Computed values

scandium indium aluminum nitride Sc2InAlN4 (R3m, No. 160), ε_biax = +2.25% in the (0001) plane
functional: r2SCAN
lattice constant a: 3.216 Å
lattice parameter c: 30.46 Å
density: 5.255 g/cc
⟨dNN⟩: 2.224 Å
smallest first-neighbour distance of nitrogen: 2.151 Å
distance from N to its farthest first-shell neighbor: 2.341 Å

InGaPAs (R3m, No. 160)
functional: HSE06
lattice constant a: 4.091 Å
lattice parameter c: 40.27 Å
density: 4.956 g/cc
⟨dNN⟩: 2.458 Å
smallest first-neighbour distance of gallium: 2.365 Å
distance from Ga to its farthest first-shell neighbor: 2.492 Å

CaC2-type BaO2
functional: PBEsol
lattice constant a: 3.773 Å
lattice parameter c: 6.752 Å
density: 5.849 g/cc
⟨dNN⟩: 1.864 Å
measured: a = 3.816, c = 6.851 Å (C11, tetragonal), density 5.43 g/cm³ (tetragonal)

intermetallic Rh2PdZn3 (P4/mmm, No. 123), pressure: 8 GPa
functional: r2SCAN
lattice constant a: 2.962 Å
lattice parameter c: 8.858 Å
density: 10.86 g/cc
⟨dNN⟩: 2.550 Å
smallest first-neighbour distance of palladium: 2.592 Å
distance from Pd to its farthest first-shell neighbor: 2.592 Å

Sn3TeSe5 (R3, No. 146), ε_biax = +0.75% in the (0001) plane
functional: r²SCAN+rVV10
lattice constant a: 6.763 Å
lattice parameter c: 18.86 Å
density: 5.860 g/cc
⟨dNN⟩: 2.740 Å
smallest first-neighbour distance of tin: 2.718 Å
distance from Sn to its farthest first-shell neighbor: 2.909 Å

titanium zinc cobalt nitride Ti4ZnCoN2 (Amm2, No. 38), ε_biax = -1.2% in the (010) plane
functional: PBEsol
lattice constant a: 4.093 Å
b-axis lattice constant: 2.943 Å
lattice parameter c: 15.31 Å
density: 6.191 g/cc
⟨dNN⟩: 2.138 Å
smallest first-neighbour distance of titanium: 2.016 Å

Fr2CuCl5 (P4/mmm)
functional: PBEsol
lattice constant a: 7.184 Å
lattice parameter c: 5.060 Å
density: 4.368 g/cc
⟨dNN⟩: 2.629 Å

Ge2SiC (P3m1, No. 156)
functional: r2SCAN
lattice constant a: 3.560 Å
lattice parameter c: 6.015 Å
density: 4.661 g/cc
⟨dNN⟩: 2.112 Å
mean nearest-neighbor distance dNN(Ge): 2.077 Å

potassium phosphide K3P (P6_3/mmc, No. 194), ε_biax = +3.6% in the (0001) plane
functional: r2SCAN
lattice constant a: 5.881 Å
lattice parameter c: 9.948 Å
density: 1.653 g/cc
⟨dNN⟩: 3.302 Å
smallest first-neighbour distance of potassium: 3.270 Å
distance from K to its farthest first-shell neighbor: 3.799 Å
measured: unstrained K3P (hexagonal, P63/mmc): a = 5.69 Å

tungstenite (WS2) (P6_3/mmc, No. 194), ε_biax = +1% in the (0001) plane
functional: r²SCAN+D3(BJ)
lattice constant a: 3.200 Å
lattice parameter c: 12.35 Å
density: 7.516 g/cc
⟨dNN⟩: 2.412 Å
smallest first-neighbour distance of tungsten: 2.412 Å
distance from W to its farthest first-shell neighbor: 2.412 Å
measured: unstrained WS2 (tungstenite, P63/mmc): a = 3.154, c = 12.362 Å; unstrained WS2 (tungstenite, hexagonal, P63/mmc): density 7.5 g/cm³ (283 K)

SnGe7Si4 (P1, No. 1), ε_biax = -1.6% in the (001) plane
functional: r2SCAN
lattice constant a: 6.825 Å
b-axis lattice constant: 6.826 Å
lattice parameter c: 6.962 Å
density: 4.625 g/cc
⟨dNN⟩: 2.390 Å
smallest first-neighbour distance of tin: 2.543 Å

BSe (R-3m, No. 166), pressure: 1 GPa
functional: r²SCAN+D3(BJ)
lattice constant a: 3.242 Å
lattice parameter c: 20.75 Å
density: 4.737 g/cc
⟨dNN⟩: 1.881 Å
smallest first-neighbour distance of boron: 1.677 Å
distance from B to its farthest first-shell neighbor: 1.677 Å